Calculated properties

- (211) ordered Hf0.5Zr0.5Tc surface [Fm-3m]: r²SCAN+rVV10 E_surf 2.94 J/m2
- (10-12) GaTi4N3 surface [P63/mmc]: DFT-PBEsol electron work function 3.35 eV
- (120) SrCa3Pt surface [Cmmm]: DFT (r2SCAN) E_surf 0.52 J/m2
- Sc2Mg2Zr [I4/mmm]: DFT (r2SCAN) (remark: the magnetic order is undecided) site magnetic moment (max.) 0.43 Bohr magnetons, saturation magnetisation μ_0M_s 0.12 T, absolute DOS spin polarization at E_F 29 %, magnetic energy difference ΔE = E_other − E_FM (lowest-energy other order) 0.0 meV per magnetic atom